Calculated properties

When the reaction [C4H10O2Si]H* + HfCl4 → [C4H10O2Si]HfCl3* + HCl at a full inhibitor layer of butyltrihydroxysilane (bound by Si(nBu)(OH)3 + H* → SiC4H11O2* + H2O; 2.8 per nm²) on amorphous SiO2 with 4.1 OH per nm² (1.45 nm² cell, gas at 10 Pa) is calculated with transition-state theory on r2SCAN+rVV10 (remark: not checked against measurements; one patch of a glass that a learned potential made; the slab has a lower form; with estimated vibrations), the 250 °C desorption rate constant of the gaseous product, as log10(k/s⁻¹) is 12.7 and the log10 of the fraction of impinging molecules that react at 250 °C is 0.0. When the reaction NH2* + aniline → NHPh* + NH3 on Si(100)-(2×1), with one NH2 and one H on each dimer, and every NH2 on the same side of the row (1.18 nm² cell, gas at 10 Pa) is calculated with transition-state theory on ωB97M-V//r2SCAN+rVV10 (remark: not checked against measurements; with estimated vibrations), the 250 °C desorption rate constant of the gaseous product, as log10(k/s⁻¹) is 12.6. When the reaction N-H* + Si2H6 → N-SiH2(SiH3)* + H2 on a-Si3N4 with 4.3 NH2/nm² and 4.3 NH/nm² (1.16 nm² supercell, gas pressure 10 Pa) is calculated with transition-state theory on ωB97M-V//r2SCAN+rVV10 (remark: not checked against measurements; its edge-sharing tetrahedra may be unusually reactive; one patch of a glass that a learned potential made; the slab has a lower form), the 250 °C desorption rate constant of the gaseous product, as log10(k/s⁻¹) is 12.8. When the reaction Ru(tmm)(CO)3 → Ru(tmm)(CO)2* + CO (Ru(tmm)(CO)3 = tricarbonyl(trimethylenemethane)ruthenium) at a full inhibitor layer of bis(dimethylamino)dimethylsilane (bound by SiMe2(NMe2)2 + H* → SiC4H12N* + C2H7N; 1.7 per nm²) on amorphous HfO2 with 6.7 OH per nm² (1.19 nm² cell, gas at 10 Pa) is calculated with transition-state theory on r2SCAN+rVV10 (remark: not checked against measurements; one patch of a glass that a learned potential made; with estimated vibrations), the 250 °C desorption rate constant of the gaseous product, as log10(k/s⁻¹) is 12.6 and the log10 of the fraction of impinging molecules that react at 250 °C is -19.5. When the reaction C6H11O* + H2O → C6H12O + OH* at a full inhibitor layer of 3-hexyne (bound by hexyne + H* → C6H11*; 2.7 per nm²) on a-TiO2 with a surface OH coverage of 4.1 per nm² (1.46 nm² supercell, gas pressure 10 Pa) is calculated with transition-state theory on r2SCAN+rVV10 (remark: this method missed its lab check on layers' densities and losses; one patch of a glass that a learned potential made), the 250 °C desorption rate constant of the gaseous product, as log10(k/s⁻¹) is 12.6 and the log10 of the fraction of impinging molecules that react at 250 °C is -4.4.